DFT results

intermetallic CaZn<sub>5</sub>Ga<sub>2</sub> (space group Immm); r²SCAN; width of hyperbolic range 0.00 eV; mean interband ε2 from 800 to 2500 nm 31
La3MgIr2 (space group Ibam); r²SCAN; width of hyperbolic range 0.00 eV; mean interband ε2 from 800 to 2500 nm 37
intermetallic LaMg<sub>3</sub>Co (space group P2<sub>1</sub>/m); r²SCAN; width of hyperbolic range 0.00 eV; mean interband ε2 from 800 to 2500 nm 50
Fe5Ga (space group Cmmm); r²SCAN; width of hyperbolic range 0.00 eV; mean interband ε2 from 800 to 2500 nm 34
intermetallic Mg<sub>8</sub>Ag<sub>2</sub>Al (space group Imm2); r²SCAN; width of hyperbolic range 0.00 eV; mean interband ε2 from 800 to 2500 nm 62
La5SeS4 (space group Immm); r²SCAN+rVV10; width of hyperbolic range 0.00 eV; mean interband ε2 from 800 to 2500 nm 4.3
nickel arsenide (Ni<sub>5</sub>As<sub>4</sub>) (space group C2/m); r²SCAN; width of hyperbolic range 0.00 eV; mean interband ε2 from 800 to 2500 nm 46
Mg2Ag8Au (space group C2/m); r²SCAN; width of hyperbolic range 0.00 eV; mean interband ε2 from 800 to 2500 nm 31
intermetallic Ga<sub>2</sub>Sn (space group I4/mmm); r²SCAN; width of hyperbolic range 0.00 eV; mean interband ε2 from 800 to 2500 nm 49
strontium copper nitride (Sr<sub>2</sub>CuN) (space group Cmcm); r²SCAN; width of hyperbolic range 0.46 eV; mean interband ε2 from 800 to 2500 nm 9.8
intermetallic La<sub>2</sub>MgIn<sub>9</sub> (space group P4/mmm); r²SCAN; width of hyperbolic range 0.00 eV; mean interband ε2 from 800 to 2500 nm 71
intermetallic Ba<sub>2</sub>Al<sub>2</sub>Sn<sub>5</sub> (space group P4/mmm); r²SCAN; width of hyperbolic range 0.00 eV; mean interband ε2 from 800 to 2500 nm 49
intermetallic La<sub>5</sub>InAl<sub>5</sub> (space group P-6m2); r²SCAN; width of hyperbolic range 0.00 eV; mean interband ε2 from 800 to 2500 nm 41
Zr8C4O3 (space group C2/m); r²SCAN; width of hyperbolic range 0.00 eV; mean interband ε2 from 800 to 2500 nm 35
copper arsenide (Cu<sub>4</sub>As) (space group I4/m); r²SCAN; width of hyperbolic range 0.00 eV; mean interband ε2 from 800 to 2500 nm 40
intermetallic CaIn<sub>2</sub>Ga<sub>4</sub> (space group Cmcm); r²SCAN; width of hyperbolic range 0.13 eV; mean interband ε2 from 800 to 2500 nm 30
sodium palladium silicide (NaPd<sub>6</sub>Si<sub>4</sub>) (space group P-6m2); r²SCAN; width of hyperbolic range 0.00 eV; mean interband ε2 from 800 to 2500 nm 41
intermetallic MgAg<sub>4</sub>Al<sub>3</sub> (space group C2/m); r²SCAN; width of hyperbolic range 0.00 eV; mean interband ε2 from 800 to 2500 nm 43
Pd4B (space group C2/c); r²SCAN; width of hyperbolic range 0.00 eV; mean interband ε2 from 800 to 2500 nm 32
intermetallic AgZn<sub>2</sub>Al<sub>2</sub> (space group R-3m); r²SCAN; width of hyperbolic range 0.00 eV; mean interband ε2 from 800 to 2500 nm 98
CaAgAuGa2 (space group Imm2); r²SCAN; width of hyperbolic range 0.00 eV; mean interband ε2 from 800 to 2500 nm 26
Ca2LaAu6 (space group P6/mmm); r²SCAN; width of hyperbolic range 0.00 eV; mean interband ε2 from 800 to 2500 nm 21
intermetallic CaZr<sub>2</sub>Zn<sub>6</sub> (space group P6/mmm); r²SCAN; width of hyperbolic range 0.00 eV; mean interband ε2 from 800 to 2500 nm 41
lanthanum iron silicide (LaFe<sub>2</sub>Si) (space group R-3m); r²SCAN; width of hyperbolic range 0.29 eV; mean interband ε2 from 800 to 2500 nm 25